Simulation summary

## hexagonal CsBa₁₁Th₄Au₂₄Zn₈ in #191
r²SCAN results
shear modulus: 17 GPa
E-modulus: 46 GPa

## orthorhombic CaPtSiO₅ in #55
r²SCAN results
shear modulus: 84 GPa
E-modulus: 217 GPa

## cubic Pd₃Al in #221
r²SCAN results
shear modulus: 54 GPa
E-modulus: 146 GPa

## La2YMgO5Cl in P21/c
r2SCAN+rVV10 results
shear modulus: 50 GPa
E-modulus: 127 GPa

## trigonal BaCa₂Cl₆ in #162
r²SCAN results
shear modulus: 9 GPa
E-modulus: 25 GPa

## cubic Cu₃S₂ in #206
r²SCAN results
shear modulus: 26 GPa
E-modulus: 71 GPa

## monoclinic Fe₂RhPt₂Al in #10
r²SCAN results
shear modulus: 83 GPa
E-modulus: 221 GPa

## calcite-type ferric borate
r2SCAN+U results
shear modulus: 104 GPa
E-modulus: 264 GPa
experiment: shear modulus = 115.1 GPa (trigonal, 298 K, Hill average of single-crystal stiffnesses, Brillouin scattering)